## the gas-phase dissociation c-C5HF7⁺ → C5HF6⁺ (SMILES F[C]1C(F)=CC(F)(F)C1(F)F) + F, parent molecule: 1,3,3,4,4,5,5-heptafluorocyclopentene
ωB97M-V//ωB97X-D3(BJ) results
remark: not checked against measurements
D(0 K): 2.18 eV

## splitting of PH(NH2)⁺ in vacuum into neutral PH and the NH2 cation
ωB97M-V//ωB97X-D3(BJ) results
remark: not checked against measurements
D(0 K): 7.21 eV

## the gas-phase dissociation CF2=CH⁻ → C2HF⁻ + F, parent molecule: 2,2-difluorovinyl radical
ωB97M-V//ωB97X-D3(BJ) results
remark: not checked against measurements
D(0 K): 4.95 eV

## gas-phase release of a singly charged fluorine cation from SnF(NH2)⁺ to form Sn(NH2)
ωB97M-V//ωB97X-D3(BJ) results
remark: not checked against measurements
D(0 K): 13.60 eV

## gas-phase process Co(CO)2(NO)(N2)⁻ → Co(CO)2(N2)⁻ + NO (parent anion made up of loosely bound fragments)
ωB97M-V//ωB97X-D3(BJ) results
remark: not checked against measurements; the double hybrid and the other functionals disagree; spin-contaminated
D(0 K): 1.79 eV

## GeH(SiH3)⁺(g) dissociating from its rearranged geometry to Ge(SiH3)⁺(g) and H(g)
ωB97M-V//ωB97X-D3(BJ) results
remark: not checked against measurements
D(0 K): 2.40 eV

## the gas-phase dissociation AcOEt⁻ (in loosely held pieces) → CH3C(O)OCH2⁻ + CH3, parent molecule: ethyl acetate
ωB97M-V//ωB97X-D3(BJ) results
remark: not checked against measurements; the ion is at best metastable
D(0 K): 2.89 eV

## gas-phase dissociation Nb(SH)3⁻ (rearranged) → Nb(SH)2⁻ + SH
ωB97M-V//ωB97X-D3(BJ) results
remark: not checked against measurements; a ground state's spin is unsure
D(0 K): 5.19 eV

## gas-phase release of a singly charged chlorine cation from AlCl2(OSiH3)⁺ to form AlCl(OSiH3)
ωB97M-V//ωB97X-D3(BJ) results
remark: not checked against measurements
D(0 K): 7.37 eV

## AlF2⁺ + I dissociation pathway of isolated AlF2I⁺
ωB97M-V//ωB97X-D3(BJ) results
remark: not checked against measurements
D(0 K): 1.91 eV

## the gas-phase dissociation AlF3(thf)⁻ (rearranged) → AlF2(thf)⁻ (as loosely held pieces) + F, thf: tetrahydrofuran
ωB97M-V//ωB97X-D3(BJ) results
remark: not checked against measurements
D(0 K): 7.01 eV

## gas-phase dissociation ZrCl3(NEt2)⁻ → ZrCl3 + NEt2⁻
ωB97M-V//ωB97X-D3(BJ) results
remark: not checked against measurements
D(0 K): 4.29 eV